Simulation summary

When Mg3IrGa3Ge2 (#189) is calculated with rVV10 (remark: doubtful), the DOS near EF (about ±0.2 eV) is 0.359 states/eV per atom.

We ran HSE12s on VNi (#11) (uniaxially strained by -1.6% along [010]) and found that its DOS near EF (about ±0.2 eV) is 0.821 states/eV per atom, its mean carrier speed at the Fermi energy is 3.741 10⁵ m/s, its strain energy Es is 2.348 meV atom⁻¹ and its uniaxial normal stress (compression negative) is -4.290 GPa.

We ran rVV10 on ZnNS3 (#12) and found that its DOS near EF (about ±0.2 eV) is 0.204 states/eV per atom.

When TaMnIr2 (#119) is calculated with r2SCAN meta-GGA (remark: not the ground state), the DOS near EF (about ±0.2 eV) is 0.789 states/eV per atom, the mean carrier speed at the Fermi energy is 3.007 10⁵ m/s, the spin polarisation near the Fermi level is 24.37 % and the largest local magnetic moment (spin contribution) is 3.573 Bohr magnetons.

When Mn2FeAl3 (P4/mmm) (+6.75% shear strain between [001] and [110]) is calculated with PBEsol+SOC, the DOS near EF (about ±0.2 eV) is 0.750 states/eV per atom, the largest local magnetic moment (spin contribution) is 2.025 Bohr magnetons and the magnitude of the largest atomic orbital magnetic moment is 0.029 Bohr magnetons.

When Cu3N (#182) (keeping the Ni3N lattice) is calculated with HSE06 hybrid DFT, the DOS near EF (about ±0.2 eV) is 0.165 states/eV per atom.

We ran BLYP on Pd5Tl (#65) and found that its DOS near EF (about ±0.2 eV) is 1.109 states/eV per atom.

When SrRhAl4Si2 (#123) is calculated with DFT-LDA, the DOS near EF (about ±0.2 eV) is 0.218 states/eV per atom.

We ran WC on MgRuSn (#47) (keeping the MgRuGa lattice) and found that its DOS near EF (about ±0.2 eV) is 0.390 states/eV per atom and its mean carrier speed at the Fermi energy is 7.555 10⁵ m/s.

We ran DFT-LDA on La2Ir2Zn (#71) (keeping the La2Ni2Zn lattice) and found that its DOS near EF (about ±0.2 eV) is 0.719 states/eV per atom.

We ran r2SCAN meta-GGA on RhIn2 (#225) and found that its DOS near EF (about ±0.2 eV) is 0.492 states/eV per atom, its mean carrier speed at the Fermi energy is 8.926 10⁵ m/s, its free-carrier plasma energy averaged over all directions is 7.263 eV and its product of resistivity and electron mean free path, averaged over directions is 8.998 10⁻¹⁶ Ω m².

We ran DFT-LDA on Ta2SiB (#194) (keeping the Ta2GaB lattice) and found that its DOS near EF (about ±0.2 eV) is 0.339 states/eV per atom.

When BaAu2InS4 (#23) is calculated with r2SCAN meta-GGA, the DOS near EF (about ±0.2 eV) is 0.320 states/eV per atom.

We ran MS1 on SrMg2InSn (I4mm) (+3.6% shear strain between [110] and [001]) and found that its DOS near EF (about ±0.2 eV) is 0.260 states/eV per atom, its strain energy Es is 3.683 meV atom⁻¹ and its tangential stress is 1.145 GPa.

We ran optB88-vdW on RhPt2Sn (P4/mmm) (+1.2% uniaxial strain along [110]) and found that its DOS near EF (about ±0.2 eV) is 0.662 states/eV per atom and its mean carrier speed at the Fermi energy is 2.905 10⁵ m/s.

We ran GGA-PBEsol on MgZrNi2 (Fm-3m) (+1.5% shear strain between [001] and [110]) and found that its DOS near EF (about ±0.2 eV) is 0.708 states/eV per atom, its mean carrier speed at the Fermi energy is 4.560 10⁵ m/s, its strain energy Es is 0.758 meV atom⁻¹ and its tangential stress is 1.054 GPa.

We ran HSE06 hybrid DFT on PbSi4C (#44) (uniaxially strained by -1.2% along [010]) and found that its DOS near EF (about ±0.2 eV) is 0.222 states/eV per atom, its strain energy Es is 0.980 meV atom⁻¹ and its uniaxial normal stress (compression negative) is -1.522 GPa.

We ran r2SCAN+SOC on TiTa2W3 (P2/m) and found that its DOS near EF (about ±0.2 eV) is 0.903 states/eV per atom.

We ran HSE06 hybrid DFT on AgPdSn2 (#123) (keeping the AgInSn2 lattice) and found that its DOS near EF (about ±0.2 eV) is 0.383 states/eV per atom and its mean carrier speed at the Fermi energy is 7.116 10⁵ m/s.

We ran HSE06 hybrid DFT on Ti2In (#63) (biaxially strained by -2.25% in the (001) plane) and found that its DOS near EF (about ±0.2 eV) is 0.465 states/eV per atom, its strain energy Es is 17.27 meV atom⁻¹ and its mean in-plane stress (negative in compression) is -7.141 GPa.

When PdBaAs (#187) (keeping the LiBaAs lattice) is calculated with DFT-LDA, the DOS near EF (about ±0.2 eV) is 0.776 states/eV per atom, the mean carrier speed at the Fermi energy is 3.532 10⁵ m/s, the polycrystalline shear modulus in the Voigt-Reuss-Hill approximation is 26.16 GPa, the E_VRH is 68.47 GPa, the elastic modulus C11 is 104.2 GPa and the elastic modulus C12 is 51.31 GPa.

When BaZn2AgSi (#107) (keeping the BaMg2AgSi lattice) is calculated with HSE06 hybrid DFT, the DOS near EF (about ±0.2 eV) is 0.368 states/eV per atom.

We ran DFT-LDA on ZrSe2 (#12) (keeping the ZrS2 lattice) and found that its DOS near EF (about ±0.2 eV) is 0.160 states/eV per atom.

When Cr2O (#164) is calculated with GGA-PBEsol (remark: not the ground state; doubtful), the DOS near EF (about ±0.2 eV) is 1.290 states/eV per atom and the mean carrier speed at the Fermi energy is 2.681 10⁵ m/s.